r2SCAN, against HSE06's band edges run on hexagonal Ag4Hg3O14Y6 [P63/m], Ca atom occupying an Y lattice site (Ca_Y) finished: acceptor transition level of the dopant relative to the valence-band maximum = 0.77 eV, deepest defect level measured from the nearest band edge = 0.77 eV
r2SCAN+rVV10, against HSE06's band edges run on tetragonal Be3Br2Te2 [I-42d], Li atom occupying a Be lattice site (Li_Be) finished: acceptor transition level of the dopant relative to the valence-band maximum = 0.69 eV, deepest defect level measured from the nearest band edge = 0.69 eV
r2SCAN+rVV10, against HSE06's band edges run on trigonal Cl2Sr2Te [P-3m1], S atom occupying a Cl lattice site (S_Cl) finished: acceptor transition level of the dopant relative to the valence-band maximum = 1.02 eV, deepest defect level measured from the nearest band edge = 1.02 eV
r2SCAN+rVV10, against HSE06's band edges run on zinc-blende BP [F-43m], Be on B's site finished: acceptor transition level of the dopant relative to the valence-band maximum = 0.22 eV, deepest defect level measured from the nearest band edge = 0.22 eV
r2SCAN+rVV10, against HSE06's band edges run on beta-copper monoiodide [P63mc], Te atom occupying an I lattice site (Te_I) finished: acceptor transition level of the dopant relative to the valence-band maximum = 0.29 eV, deepest defect level measured from the nearest band edge = 0.29 eV